r2SCAN meta-GGA run on rock-salt ZrN (Fm-3m), As migration by the vacancy mechanism, path: the lowest for long-range travel, on N's site, paired with a vacancy of N (remark: a rival form or path lies close; not checked against measurements) finished: migration volume (positive if pressure raises the barrier) = 3.7 Å³, slope of the migration barrier with tensile biaxial strain in the (001) plane (minimum over orientations) = -372 meV/%, slope of the migration barrier with tensile biaxial strain in the (001) plane (maximum over orientations) = 42 meV/%, slope of the migration barrier with tensile strain under uniaxial stress along [100] (minimum over orientations) = -153 meV/%, slope of the migration barrier with tensile strain under uniaxial stress along [100] (maximum over orientations) = 188 meV/%
optB88-vdW//rev-vdW-DF2 run on COOH adsorbed on Al/Co-terminated CoAl(110) (remark: the same calculation in rev-vdW-DF2 missed its lab check) finished: formation energy (against H2O(g), CH4(g) and H2(g)) = 0.83 eV
r²SCAN+rVV10 run on Cl-covered Si0.5Ge0.5(001)-2×1, coherently strained to Si (−2.0% in-plane strain), reaction SiH4(g) + Cl* → H* + SiH3Cl(g) (exchange with a surface group; the two bonds swap partners) at a surface Si atom, 2.36 nm² cell (remark: not checked against measurements; one random arrangement of the alloy) finished: activation barrier (from the adsorbed state) = 1.50 eV, transition-state energy (relative to the separated reactants) = 1.37 eV, reverse barrier (from the adsorbed products) = 1.43 eV, overall barrier (largest rise from any state to a later one, desorption included) = 1.50 eV
HSE06 on r²SCAN geometries run on a-Ga-Zn-O (cation ratio Ga:Zn = 1:5), Zn atom (neighbours O at 1.90, 1.93, 1.98 and 2.02 Å; nearest metal Zn at 2.73 Å; 4.25 Å from the defect) at an O vacancy (charge +1; the missing O was bonded to 1 Ga and 3 Zn; nearest metals Ga at 1.7 Å, Zn at 1.8 Å, Zn at 2.8 Å, Zn at 2.8 Å and Zn at 3.1 Å) (remark: a learned potential made the glass; this form is never the stable one in HSE06) finished: net s spin on the atom (in its PAW sphere) = 0.004 electrons, net p spin on the atom (in its PAW sphere) = 0.004 electrons, net d spin on the atom (in its PAW sphere) = 0.001 electrons
r²SCAN-D4//ωB97X-D3(BJ) run on gas-phase dissociative electron attachment e⁻ + RuCpCl → RuCp + Cl⁻ (remark: not checked against measurements) finished: thermochemical threshold energy at 0 K = 1.52 eV
r²SCAN+rVV10 run on clean (0001) surface of ruthenium, reaction Ti(NMe2)4 → Ti(NMe2)3* + NMe2* (Ti(NMe2)4 = tetrakis(dimethylamido)titanium) at a full inhibitor layer of bis(dimethylamino)dimethylsilane (bound by SiMe2(NMe2)2 → SiC6H17N2* + ½ H2; 1.9 per nm²), 1.57 nm² cell (remark: not checked against measurements; a structure isn't fully relaxed; from a constrained structure, not a true saddle; the inhibitors move aside, over an unknown barrier) finished: transition-state energy (relative to the separated reactants) = 2.14 eV, activation barrier (from the adsorbed state) = 2.83 eV, shift of the transition-state energy by the inhibitor (inhibited less uninhibited surface, each at its best site) = 5.13 eV
rev-vdW-DF2//r²SCAN+rVV10 run on Ni(CO)4 adsorbed on hydroxylated α-Al2O3(0001), with 15.3 bridging OH per nm², coverage 0.73 per nm², intact (remark: not checked against measurements) finished: adsorption energy (negative if bound) = -0.42 eV
ωB97M-V/SMD//B3LYP-D4 with no outer waters run on aqueous conversion of [Cu(NO3)(H2O)5]⁺ (octahedral, doublet, ligand bound by 1 O) to [Cu(NO3)(H2O)4]⁺ (square pyramidal, doublet, ligand bound by 1 O), balanced by liquid water; ligand, in any protonation state: nitrate (remark: not checked against measurements) finished: standard Gibbs energy change at 25 °C = 3.7 kJ/mol
r²SCAN-D4//ωB97X-D3(BJ) run on gas-phase reaction e + AlOCl → AlO + Cl⁺ + 2e (remark: not checked against measurements) finished: thermochemical threshold energy at 0 K = 17.35 eV
transition-state theory on optB88-vdW//r²SCAN+rVV10 run on amorphous Si3N4 with 4.3×10¹⁴ cm⁻² NH2 and 4.3×10¹⁴ cm⁻² NH, reaction [C2H3O2]* + Hf(NEtMe)4 → NEtMe* + [C2H3O2]Hf(NEtMe)3 (Hf(NEtMe)4 = tetrakis(ethylmethylamido)hafnium) at a full inhibitor layer of acetic acid (bound by AcOH + NH2* → C2H3O2* + NH3; 4.3 per nm²), 1.16 nm² cell, gas at 10 Pa (remark: not checked against measurements; crowded by its periodic images; from a constrained structure, not a true saddle; its edge-sharing tetrahedra may be unusually reactive; one patch of a glass that a learned potential made; the slab has a lower form; with estimated vibrations) finished: log10 of the rate constant of the reaction from the adsorbed state in s⁻¹ (250 °C) = -17.0
r²SCAN+rVV10 run on clean GaN(0001)-(2×2) with Ga adatoms, neutral Mg atom on Ga's site, 1.05 nm² cell (remark: the polar slab has an unscreened field) finished: Bader charge of the Mg atom (in an adatom's place) = 1.16 e, Bader charge of the Mg atom (in the top atomic layer (a site that bears an adatom)) = 1.67 e, Bader charge of the Mg atom (in the top atomic layer (a threefold site)) = 1.69 e, Bader charge of the Mg atom (in the third atomic layer) = 1.69 e, Bader charge of the Mg atom (in the fifth atomic layer) = 1.70 e
r²SCAN ΔSCF on r²SCAN+rVV10 geometries run on hydroxylated (-111) surface of monoclinic ZrO2 with 4.5 bridging OH groups per nm², O atom (in C9H17N2O3Zr; bonded to 2 O) of the adsorbed product of the step O-Zr(C5H5)(NMe2)2* + O3 → O-Zr(NMe2)2(C5H5O3)* (earlier: ZrCp(NMe2)3 binds at O-H and loses NMe2 as HNMe2), coverage 0.75 per nm² (remark: not checked against measurements; the product may have lower forms; less sure, as electrons probably drifted into a level that the hole pulls down) finished: core-level O 1s binding-energy shift (relative to O bonded to 2 O in gaseous O3) = -8.13 eV, final-state (screening) part of the O 1s shift (relative to O bonded to 2 O in gaseous O3) = -2.61 eV
DFT (PBEsol) run on TiSi2 (titanium disilicide) (Fddd, #70), Ge randomly substituted for Si, 2.9 per 100 lattice sites, or 4% of the Si sites finished: density = 4.30 g/cm³, volume change from the perfect crystal with as many sites (uncertain by 0.5 points or more) = 0.7 %
ωB97M-V/SMD//B3LYP-D4 with no outer waters run on aqueous [Pb(NH3)(H2O)5]²⁺, distorted pentagonal pyramidal, singlet finished: HOMO energy = -10.588 eV, LUMO energy (may be a diffuse state) = 0.490 eV, continuum solvation energy = -902.2 kJ/mol, dipole moment (about the center of mass) = 8.57 D
HSE06 on r²SCAN geometries run on amorphous In-Ga-Zn oxide (In:Ga:Zn = 1:1:4), Zn atom (bonded to 4 O; 3.77 Å from the defect) at an O vacancy holding one H (charge +1; as H on metal; the missing O was bonded to 4 Zn; nearest metals Zn at 2.0 Å, Zn at 2.0 Å, Zn at 2.0 Å, Zn at 3.0 Å and Zn at 3.4 Å) (remark: such values missed their lab check; a learned potential made the glass) finished: quadrupole coupling C_Q of ⁶⁷Zn = 20.8 MHz
PBEsol on HSE06 geometries run on zinc-blende GaP (F-43m), vacancy of P, charge -2, spin 1/2, about C2 symmetry, nucleus: Ga with 3 P at 2.41 to 2.57 Å and 1 Ga at 2.84 Å, with the most spin, mean of 2 alike (remark: this charge is never the stable one; the isotropic part lacks core polarization) finished: isotropic ⁶⁹Ga hyperfine coupling a = 1262 MHz, axial ⁶⁹Ga hyperfine coupling b (A∥ = a + 2b) = 16.5 MHz
r²SCAN on HSE06 geometries run on alpha-quartz silica (P3221, #154), nitrogen-nitrogen pair (N_O–N_O), charge +1, spin 1/2, about C1 symmetry, nucleus: O with 2 Si at 1.59 to 1.64 Å, 3.59 Å from the atom with the most spin finished: quadrupole coupling eQVzz/h of ¹⁷O = -5.32 MHz, net spin on the atom (in its Voronoi cell) = 0.014 electrons
RPBE ΔSCF on r²SCAN+rVV10 geometries run on pristine iridium (111) substrate, Zr atom (bonded to 4 N, and to 2 Ir of the surface) of intact adsorbed Zr(NMe2)4, coverage 0.98 per nm² (remark: its lab check passed, but had no case like this; its calibration, in a metal, may not carry over; less sure for a transition metal in a compound) finished: core-level Zr 3d5/2 binding energy (from the Fermi level, calibrated to one measured line) = 179.95 eV
PBEsol on r²SCAN geometries run on Ir3Ta (Pm-3m, #221), (111) superlattice extrinsic stacking fault, with a shift of 1/3[-1-12] on each of two neighbouring planes (remark: the same calculation in r2SCAN missed its lab check) finished: fault energy = 47.4 mJ/m²
r²SCAN+rVV10 run on initially clean bixbyite In2O3(111) with 5.1 O atoms per nm² each replaced by 2 Br, 1.78 nm² cell (remark: a rebuilt layer, which a real surface needn't reach) finished: mean Bader charge (added Br bonded to 1 In) = -0.50 e, mean Br-In bond length (added Br bonded to 1 In) = 2.473 Å
PBEsol on r²SCAN geometries run on a vacancy of Mo in amorphous MoN, mean over sites (remark: not checked against measurements; a learned potential made the glass; sites were chosen for an easy hop of the host's atom) finished: formation energy (against bulk Mo) = 2.02 eV
r2SCAN meta-GGA run on amorphous phase of In-Ga-Zn-O with 4:1:1 cation stoichiometry, O atom (bonded to 4 In; 3.91 Å from the defect) at an O vacancy (charge 0; the missing O was bonded to 1 In and 2 Ga; nearest metals Ga at 1.4 Å, In at 1.9 Å, Ga at 2.0 Å, In at 3.5 Å and In at 3.6 Å) (remark: not checked against measurements; a learned potential made the glass; with the core hole its sign may differ) finished: initial-state O 1s binding-energy shift (relative to its element's mean in the defect-free film) = 0.31 eV, initial-state O 1s binding-energy shift (relative to the same atom without the defect) = -0.13 eV
HSE06 hybrid DFT run on 2H-tungsten diselenide (P63/mmc, #194), aluminum interstitial (Al_i) (remark: a lower state may be missing; this method missed its lab check on levels) finished: zero phonon line (electron capture at charge +2) = 1.19 eV, relaxation energy (electron capture at charge +2) = 0.04 eV, emission peak if radiative (electron capture at charge +2) = 1.15 eV, emission width at 300 K (electron capture at charge +2) = 0.11 eV
PBE0-D3(BJ) run on gas-phase reaction GaEt3(NCMe) → GaEt3 + MeCN, NCMe: acetonitrile finished: Ga-N distance to the leaving ligand in the reactant = 2.229 Å, total Wiberg-Mayer bond order to the leaving ligand = 0.37, relaxed force constant of the bond that breaks = 36 N/m, Bader charge on the leaving ligand in the reactant = 0.05 e, electronic dissociation energy to unrelaxed fragments = 60 kJ/mol